Simulation summary

Calculations on PH3* on Al-terminated RuAl(100) with RPBE//rev-vdW-DF2 (remark: the same calculation in rev-vdW-DF2 missed its lab check) yield an adsorption energy ΔE_ads (exothermic negative) of -0.14 eV. Calculations on C6H5O⁻ binding to [Al(H2O)6]³⁺ in water (giving [Al(C6H5O)(H2O)5]²⁺ + H2O) (ligand, in any protonation state: phenolate) with r2SCAN-D4/SMD//B3LYP-D4 with no outer waters (remark: the same calculation in ωB97M-V/SMD missed its lab check; the method's mean absolute error on like measurements is 8.8 log units) yield a log10 of the association constant at 25 °C of 15.5.